[DFT (PBEsol)] tetragonal ZrOS, neutral H_i, pure-element reservoirs, 48-atom supercell (remark: doubtful: it includes the strain energy of another functional's geometry): defect formation energy = 1.72 eV
[DFT (PBE)] InGa6As2Sb5 [R3m]: energy of formation = -0.18 eV per atom
[r²SCAN+rVV10+SOC] Pb5SSe2Te2 [Cm], As substituting for Te (site 1 of 2), 1 in 6 (remark: doubtful: it includes the strain energy of another functional's geometry): substitution energy = 1.22 eV
[r2SCAN meta-GGA] ordered Cd0.5Zn0.5O [R3m, No. 160], Cl_O (next to 3 Cd and 1 Zn), 1 in every 14 substituted: computed widest gap near the Fermi level = 0.370 eV, computed gap between filled and empty levels = 0.000 eV
[HSE06 hybrid DFT] tetragonal PbTiO3 [P4mm], neutral O vacancy (next to 2 Ti), under +2% of biaxial strain in the (001) plane, 40-atom cell: computed widest gap near the Fermi level = 1.835 eV, computed gap between filled and empty levels = 0.648 eV
[r2SCAN meta-GGA] TaMoC2 [P-6m2], neutral Mo vacancy, 36-atom cell, from the pure elements: defect formation energy = 5.65 eV
[DFT (PBE)] ordered In1.5Al0.5O3 [R3, No. 146] (remark: doubtful): hole mass (harmonic mean over directions) = 1.748 m_e
[DFT-LDA] (100) KIn4 surface [I4/mmm, No. 139], film 9.9 angstroms in thickness (remark: doubtful: it includes the strain energy of another functional's geometry): surface energy = 0.55 J/m²
[DFT (PBEsol)] (100) Co2ZrSi2 surface [I4/mmm, No. 139], film 3.7 angstroms in thickness: density of states within about 0.2 eV of the Fermi level = 0.906 states/eV per atom
[DFT-LDA] Ba2OI2 [Ibam, No. 72], P_O, 1 in every 10 substituted: net spin moment of the cell = 1 μB, largest spin moment on one atom = 0.456 μB
[PBE+D3(BJ)] ordered Sb2S1.5Te1.5 [Cm, No. 8], free-standing 2D crystal, 2 layers thick: computed smallest direct gap = 0.315 eV
[PBE+D3(BJ)] BiSbTe3 [C2/m, No. 12], free-standing 2D crystal, 2 layers thick: cleavage energy = 0.46 J/m²
[DFT-LDA] Bi2Te3 [R-3m, No. 166], free-standing 2D crystal, 1-layer slab: cleavage energy = 0.30 J/m²
[revPBE] Ba4Ti2PtO10 [Cmce] (remark: doubtful: it includes the strain energy of another functional's geometry): energy of formation = -2.61 eV per atom
[MACE-MPA-0 (machine-learned potential)] Sb3GaSe4Te2, neutral V_Sb (site 2 of 3) in a sheet, pure-element reservoirs, 20-atom supercell: defect formation energy = 1.00 eV
[r²SCAN+rVV10] Zn3InGaO6 [R3m, No. 160], F_O (site 5 of 6), 16.7% F-doped: computed widest gap near the Fermi level = 0.528 eV, computed gap between filled and empty levels = 0.000 eV [experiment: Zn3InGaO6 (amorphous): optical gap = 2.95 eV (298 K, nominal target composition, film Zn content differs, Tauc plot)]